According to PBEsol, SrHfNb2O8 [Cm] has a CBM effective mass of 1.48 m_e. According to LAK, VSn2MoO8 [Imm2] has a magnetization M of 0.25 μB per atom. According to PBE+D3(BJ), a 2D slab of Se1 Te1 Zr1 [R3m] (thickness 1 layer) has an average nearest-neighbor distance ⟨dNN⟩ of 2.770 Å, a thickness between the outermost atoms of 3.552 Å and a unit-cell edge length a of 3.767 Å. At the PBEsol level, ordered GaAs₀.₈Sb₀.₂ [Cm] shows a formation energy of -0.26 eV/atom. At the PBEsol level, Fe2RhCo [Fm-3m] shows a lowest optical-branch frequency at the BZ center (negative for an imaginary mode) of 207.0 cm^-1. At the PET-OMat-S (machine-learned potential) level, the (100) surface of TiW4 [C2/m] (6.5 Å film) shows a surface energy per unit area of 3.36 J/m². According to PBE+D3, a neutral Al-on-In antisite (next to 1 As and 3 Sb) in In2Al3As2Sb3 [Cm] (30-atom cell) has a calculated largest eigenvalue gap in the neighborhood of the Fermi level of 0.476 eV and a calculated E_LUMO − E_HOMO of 0.476 eV. At the MS2 level, Pᵢ× in Ag1 P1 S3 [C2/m] (simulation box of 30 atoms) shows a net magnetic moment of the simulation cell (spin only) of 1 μ_B and a max. atomic spin moment ms of 0.181 μ_B. At the PET-MAD-S 1.6 (machine-learned potential) level, Au(Pt) (5-fold site) in Mo1 Pt2 Si3 [Pmc2₁] (1 in every 8 substituted) shows a substitution energy E_sub of 1.63 eV. At the PBEsol level, Eu2Pt2Al5Ga [Amm2] shows a magnetization M of 1.37 μB per atom. At the PBEsol level, Br(S) (site 4 of 5) in a sheet of Mo1 S5 Se1 W2 (1 in every 15 substituted) shows a net magnetic moment of the simulation cell (spin only) of 1 μ_B and a max. atomic spin moment ms of 0.364 μ_B. At the PBE level, a 2D slab of Cl6 Fe1 Ru1 [R3] (number of layers: 2) (remark: doubtful) shows a magnetization M of 0.75 μB per atom.